First-principles data

We ran GGA-PBEsol on Ho5In3 (space group Cmmm) and found that its ΔHf is -0.37 eV/atom.
When KNiGe (space group #129) is calculated with r2SCAN+rVV10, the ΔHf is -0.16 eV/atom.
We ran r²SCAN on LaBO3 (space group Pnma) and found that its ΔHf is -3.34 eV/atom.
We ran r²SCAN on Ra2Fe2OSe2F2 (space group #139) and found that its ΔHf is -2.23 eV/atom.
We ran r²SCAN on BaEuAl4O8 (space group P-31m) and found that its ΔHf is -3.30 eV/atom.
When RbSbF6 (space group #148) is calculated with HSE, the ΔHf is -2.66 eV/atom.
When Ba2SrCoO4 (space group #15) is calculated with r2SCAN+U, the ΔHf is -2.48 eV/atom.
When Cs2SbS2 (space group C2/m) is calculated with r2SCAN+rVV10, the ΔHf is -1.06 eV/atom.
We ran r2SCAN+U on CuTiCl6 (space group P-421m) and found that its ΔHf is -1.30 eV/atom.
When GdMgCuAu (space group #216) is calculated with GGA-PBE, the ΔHf is -0.47 eV/atom.
We ran r²SCAN on LuVO3 (space group Cc) and found that its ΔHf is -3.22 eV/atom.
We ran r²SCAN on Ba3In2Pb2 (space group #71) and found that its ΔHf is -0.71 eV/atom.